According to r2SCAN+SOC, a neutral vacancy on the Sn sublattice in MgAgSn (I4/mmm) (supercell of 30 atoms) has a density of states within about 0.4 eV of the Fermi level of 0.350 states/eV per atom.
According to HSEsol, a neutral vacancy on the Ti sublattice (15-fold site) in Ti3SnC (Cmcm) (supercell of 30 atoms) has a density of states within about 0.4 eV of the Fermi level of 0.506 states/eV per atom.
At the DFT-PBEsol level, SnGe6Si (R3) shows a density of states within about 0.4 eV of the Fermi level of 0.198 states/eV per atom.
According to DFT-r2SCAN, substitutional C on the P site (next to 2 Pd and 2 Si) in PdSi2P3 (Imm2) (1/15 substitution) (remark: doubtful: the average over energy may be far from the value at the Fermi level itself, and can even change the other way) has a density of states within about 0.4 eV of the Fermi level of 0.187 states/eV per atom.
At the HISS level, substitutional As on the Bi site in Au3Sn2Bi2 (C2/m) (12.5% As-doped) shows a density of states within about 0.4 eV of the Fermi level of 0.318 states/eV per atom.
According to DFT-HSE06, Pd substituting for Au in L12 AuCu3 (Pm-3m) (1 in 8) has a density of states within about 0.4 eV of the Fermi level of 0.210 states/eV per atom.
At the r2SCAN-L level, a neutral vacancy on the Hf sublattice (site 2 of 2) in Hf2Nb2TiC5 (R3m) (supercell of 40 atoms) shows a density of states within about 0.4 eV of the Fermi level of 0.240 states/eV per atom.
At the mBEEF level, β-WB shows a density of states within about 0.4 eV of the Fermi level of 0.371 states/eV per atom.